RbZn4As3 (P4/mmm)
functional: r²SCAN
bulk modulus K: 38 GPa

CaSe2O5 (Pbca)
functional: r²SCAN
bulk-to-shear modulus ratio: 1.34
v_l: 4.19 km s⁻¹
v_t: 2.56 km s⁻¹
mean sound velocity v_m: 2.83 km s⁻¹
T_Debye: 341 K
minimum lattice thermal conductivity: 0.85 W m⁻¹ K⁻¹

MgLaRbTe3 (No. 63)
functional: r²SCAN+SOC
spin-orbit-induced spin splitting in the valence band: 0.00 meV
k-linear spin-splitting coefficient of the valence band: 0.00 eV Å
energy separation of the spin-split conduction bands: 0.00 meV
CB spin-splitting coefficient α: 0.00 eV Å

OsCa3NaO6 (No. 167)
functional: r²SCAN
⟨V_Bader⟩(Na): 7.5 Å³
⟨V_Bader⟩(Ca): 11.8 Å³
⟨V_Bader⟩(Os): 10.4 Å³
⟨V_Bader⟩(O): 14.1 Å³

ZnAg4Cl6 (No. 9)
functional: r²SCAN+rVV10
⟨V_Bader⟩(Ag): 21.4 Å³
⟨V_Bader⟩(Zn): 11.6 Å³
⟨V_Bader⟩(Cl): 26.7 Å³

GaIr4La2P3 (No. 115)
functional: r²SCAN
single-crystal elastic constant C11: 232 GPa
single-crystal elastic constant C12: 162 GPa
single-crystal elastic constant C13: 141 GPa
single-crystal elastic constant C33: 281 GPa
single-crystal elastic constant C44: 89.7 GPa
single-crystal elastic constant C66: 77.4 GPa

Cu2HgMnSe4 (I-42m)
functional: r²SCAN
density of states at the Fermi level: 0.37 per eV per atom

IrMg3La (No. 11)
functional: r²SCAN
remark: metallic, and in good metals electrons carry most of the heat
bulk-to-shear modulus ratio: 2.58
v_l: 3.70 km s⁻¹
v_t: 1.87 km s⁻¹
mean sound velocity v_m: 2.10 km s⁻¹
T_Debye: 218 K
minimum lattice thermal conductivity: 0.51 W m⁻¹ K⁻¹